As measured, InN (hexagonal, P63mc) has a density of 6.89 g/cm³. PBEsol predicts that B1 InN has a mass density of 8.509 g/cm^3, a mean nearest-neighbour distance of 2.325 Å, a lattice parameter a of 4.650 Å and an average nearest-neighbor distance at the 6-coordinate N site of 2.325 Å. PBEsol predicts that HfZr2MoSi4 in Pmmm has a mass density of 7.170 g/cm^3, a mean nearest-neighbour distance of 2.646 Å, a lattice parameter a of 3.736 Å, a unit-cell parameter b of 4.635 Å, a unit-cell parameter c of 7.614 Å and an average nearest-neighbor distance at the 4-coordinate Mo site of 2.613 Å. PBEsol gives TbIn2Ga in #225 a mass density of 8.052 g/cm^3, a mean nearest-neighbour distance of 3.131 Å, a lattice parameter a of 7.231 Å and an average nearest-neighbor distance at the 8-coordinate In site of 3.131 Å. rev-vdW-DF2 gives Re4S3Se4Te in Pm a mass density of 8.779 g/cm^3, a mean nearest-neighbour distance of 2.461 Å, a lattice parameter a of 5.842 Å, a unit-cell parameter b of 3.119 Å, a unit-cell parameter c of 13.34 Å and a β (conventional cell) of 90.54 °. PBEsol gives ordered Nb0.5Ta0.5W in #123 a mass density of 16.14 g/cm^3, a mean nearest-neighbour distance of 2.778 Å, a lattice parameter a of 4.538 Å, a unit-cell parameter c of 3.204 Å and an average nearest-neighbor distance at the 8-coordinate Nb site of 2.778 Å. Experiment gives Cu (Fm-3m) a density of 8.93 g/cm³ (fcc) and a = 3.61 Å (fcc, 298 K). r2SCAN predicts that Cu has a mass density of 9.190 g/cm^3, a mean nearest-neighbour distance of 2.532 Å, a lattice parameter a of 3.581 Å and an average nearest-neighbor distance at the 12-coordinate Cu site of 2.532 Å. When unstrained Ag (Fm-3m) is measured, the density is 10.5 g/cm³ (pure). PBEsol gives Ag in Fm-3m (+3% uniaxial strain along [110]) a mass density of 10.73 g/cm^3, a mean nearest-neighbour distance of 2.851 Å, a shortest Ag–X distance (X in the first shell) of 2.851 Å, a maximum first-shell bond length around silver of 2.950 Å and a mean ε_trans of -1.252 %. PBEsol gives RuCo2Pd in P4/mmm (remark: doubtful) a mass density of 10.90 g/cm^3, a mean nearest-neighbour distance of 2.502 Å, a lattice parameter a of 3.024 Å, a unit-cell parameter c of 5.421 Å and an average nearest-neighbor distance at the 14-coordinate Co site of 2.699 Å.